Simulation summary

## (0 0 1)-oriented SnS₆ surface (P1̄), alternative termination
r²SCAN+rVV10 results
γ_surf: 0.11 J/m²

## V2TcCo3Si2 (Pn-3m), (321) surface
r2SCAN results
γ_surf: 2.65 J/m²

## (101̄7)-oriented LuScVFe₃ surface (R3m)
r2SCAN results
γ_surf: 2.09 J/m²

## (0 0 1)-oriented Tl₂W₂O₇ surface (P1̄)
r2SCAN results
γ_surf: 0.14 J/m²

## (3 3 1)-oriented Co₂Rh surface (Fd3̄m)
r2SCAN results
γ_surf: 2.53 J/m²

## Hf3TaGaSi (C2), (22-1) surface
r2SCAN results
γ_surf: 2.38 J/m²

## (0 0 1)-oriented CsVWO₆ surface (Ima2)
r2SCAN results
remark: may be polar
γ_surf: 0.73 J/m²

## (1 0 0)-oriented Cr₃Mn₂ surface (P4̄2₁m)
r²SCAN+rVV10 results
γ_surf: 2.22 J/m²

## (1 0 1)-oriented L10 CrPt surface
r2SCAN results
γ_surf: 2.07 J/m²

## (1 1 0)-oriented Mn₄Al₁₁ surface (P1̄)
r2SCAN results
γ_surf: 1.51 J/m²

## (1 1 0)-oriented BaMn₂N₂ surface (I4/mmm)
r2SCAN results
γ_surf: 1.16 J/m²

## (0 1 2)-oriented Cr₂Se₂IBr surface (Pmm2)
r²SCAN+rVV10 results
γ_surf: 0.35 J/m²